Relaxed structures from a DFT study of a Ge dangling bond (backed by two Ge and one Si) near the interface of SiO2 on relaxed Si0.25Ge0.75(001)

They can include metastable forms and reference structures, such as a clean host or a free molecule. Learned potentials proposed many of the starting structures, and made any amorphous part.

A reaction's end (Ge70H4O72Si66, charge +1, net moment 1 μB), relaxed in HSE06:
212
Lattice="11.2212 0 0 0 11.2212 0 0.0683 0.5976 30.4881" pbc="T T T"
O 10.543 5.593 0.114
Ge 6.665 1.261 0.422
Ge 1.735 7.339 0.429
O 5.412 9.328 0.445
O 3.593 11.134 0.43
O 11.075 0.353 0.454
Si 4.814 4.831 0.723
Si 6.692 6.386 0.724
Si 0.978 1.504 0.818
Si 10.33 10.186 0.754
Si 9.627 4.505 0.896
Si 5.881 8.383 1.7
H 9.154 10.439 1.723
Si 2.779 0.387 1.802
Ge 2.938 5.797 1.889
Ge 5.686 2.966 1.955
Ge 0.249 8.53 1.988
Ge 11.08 3.079 2.103
Ge 8.076 0.432 2.244
Ge 8.31 5.762 2.333
Ge 4.164 1.618 3.334
Ge 4.306 7.283 3.287
Ge 1.622 10.042 3.321
Ge 1.466 4.433 3.359
Ge 9.86 7.284 3.425
Ge 6.955 9.815 3.392
Ge 9.77 1.661 3.559
Ge 7.022 4.215 3.618
Ge 5.54 0.118 4.744
Ge 0.05 0.128 4.754
Si 2.829 3.027 4.771
Ge 0.031 5.809 4.797
Ge 5.569 5.771 4.804
Si 2.933 8.638 4.763
Si 8.485 8.64 4.831
Si 8.444 2.97 5.022
Ge 1.441 1.607 6.143
Ge 1.48 7.245 6.137
Ge 6.999 1.506 6.212
Si 4.178 4.381 6.184
Si 9.869 4.407 6.23
Ge 7.07 7.186 6.152
Si 4.214 9.983 6.202
Si 9.857 9.996 6.185
Ge 2.834 0.173 7.574
Ge 0.035 2.997 7.582
Ge 5.59 2.983 7.567
Ge 2.824 5.788 7.575
Ge 8.462 5.786 7.597
Ge 0.032 8.612 7.573
Ge 5.643 8.609 7.557
Ge 8.466 11.36 7.596
Ge 4.206 1.597 9.025
Ge 9.844 1.592 9.006
Ge 1.444 4.375 9.017
Ge 7.051 4.352 8.998
Ge 4.227 7.211 8.987
Ge 9.836 7.217 9.021
Ge 1.445 9.989 9.023
Ge 7.057 9.967 9.016
Si 2.846 3.012 10.412
Si 8.47 2.986 10.389
Ge 5.611 5.769 10.389
Ge 11.218 5.754 10.412
Si 2.858 8.599 10.399
Si 8.437 8.603 10.408
Ge 5.639 11.393 10.414
Ge 11.242 11.393 10.432
Ge 1.465 1.627 11.81
Ge 7.085 1.615 11.796
Si 9.82 4.342 11.783
Si 4.214 4.382 11.776
Ge 1.456 7.169 11.765
Ge 7.03 7.196 11.78
Si 4.238 9.975 11.761
Si 9.806 9.976 11.752
Ge 8.423 5.734 13.148
Ge 11.182 8.556 13.092
Ge 11.24 3.025 13.223
Ge 5.658 3.069 13.164
Ge 2.828 5.729 13.21
Ge 5.584 8.586 13.195
Ge 2.909 11.398 13.157
Ge 8.484 11.38 13.189
Ge 1.393 9.968 14.421
Ge 4.342 1.619 14.58
Ge 9.841 1.615 14.638
Ge 9.836 7.1 14.554
Ge 4.138 7.201 14.644
Ge 7.086 9.933 14.579
Ge 1.448 4.358 14.732
Ge 7.001 4.471 14.687
Si 8.509 8.538 15.926
Si 2.659 8.609 15.923
Ge 0.086 11.36 15.945
Si 2.886 2.885 16.038
Si 8.431 3.032 15.99
Ge 5.758 11.381 15.994
Ge 11.238 5.83 16.135
Ge 5.569 5.928 16.142
Ge 3.771 10.387 17.025
Si 2.045 0.876 17.113
Si 10.31 9.525 17.098
Si 7.214 1.565 17.338
Si 0.828 7.848 17.257
Si 4.267 4.303 17.378
Si 7.069 7.391 17.424
Ge 9.915 4.211 17.489
H 10.939 3.164 17.954
O 8.41 0.913 18.284
O 7.768 6.281 18.369
Si 5.544 2.675 18.536
O 3.305 5.084 18.495
O 6.493 8.544 18.452
H 3.978 10.034 18.495
O 9.885 9.956 18.63
O 1.857 0.828 18.767
O 1.012 7.718 18.903
O 4.357 1.618 18.953
Si 8.891 5.506 19.228
Si 9.002 11.09 19.369
O 0.904 5.234 19.644
Si 2.927 1.6 19.706
O 2.283 3.056 19.848
Si 2.391 4.636 19.756
O 9.951 6.605 19.788
O 6.212 3.178 19.92
Si 6.652 9.16 19.944
Si 0.33 6.712 19.973
O 7.704 10.377 20.028
O 9.964 0.616 20.457
O 8.15 4.825 20.503
O 5.207 9.691 20.476
Si 6.71 4.263 20.984
O 7.141 8.012 20.993
O 5.587 5.421 21.055
O 3.189 1.002 21.165
O 2.992 5.133 21.156
O 3.98 7.515 21.275
O 0.678 7.157 21.48
Si 4.228 5.981 21.708
Si 4.424 9.001 21.724
Si 10.565 11.469 21.924
O 3.132 9.838 22.186
O 10.069 9.955 22.157
O 0.952 11.464 22.164
O 6.864 3.492 22.382
Si 2.558 11.35 22.354
Si 6.931 8.003 22.6
O 5.541 8.805 22.908
O 9.912 1.237 23.015
Si 0.509 6.907 23.061
O 6.885 6.493 23.158
O 4.212 5.831 23.317
O 11.026 5.489 23.373
O 8.149 8.685 23.36
Si 9.667 9.144 23.477
O 10.749 7.996 23.711
O 3.092 0.655 23.791
O 1.925 6.997 23.819
Si 6.578 3.048 23.898
O 5.207 2.218 24.043
Si 9.34 1.955 24.336
O 9.879 3.451 24.349
O 7.732 2.016 24.351
Si 3.205 6.3 24.491
Si 10.137 4.994 24.624
Si 7.169 5.919 24.645
Si 4.09 1.377 24.842
O 6.56 4.418 24.782
O 8.768 5.827 24.817
O 9.666 10.065 24.769
O 2.801 5.004 25.352
O 3.932 7.371 25.454
O 9.822 1.216 25.699
O 3.213 2.431 25.686
O 6.531 6.973 25.711
O 4.757 11.563 25.916
O 10.96 5.153 25.999
Si 10.225 10.906 25.977
O 0.615 10.752 26.104
Si 3.223 3.865 26.399
Si 5.198 7.578 26.435
O 5.233 9.146 26.862
O 4.647 4.185 27.089
Si 4.516 10.569 27.179
O 9.581 10.297 27.341
O 2.913 10.41 27.359
Si 1.436 11.007 27.475
O 2.183 3.822 27.611
Si 10.717 5.042 27.576
O 1.338 1.353 27.796
O 5.025 6.707 27.793
O 9.221 5.548 27.957
O 10.929 3.515 28.113
Si 5.232 5.159 28.224
O 0.575 6.029 28.288
Si 1.168 2.843 28.358
O 6.786 4.73 28.374
Si 10.32 9.72 28.643
O 5.04 11.165 28.622
O 0.649 10.221 28.662
O 10.374 8.127 28.814
Si 8.067 5.406 29.07
Si 0.177 7.044 29.479
O 4.513 4.983 29.666
O 7.549 6.814 29.742
O 1.526 2.809 29.928
O 9.561 10.339 29.936
Si 5.098 11.342 30.244
O 8.666 4.455 30.265
H 2.787 8.978 30.387
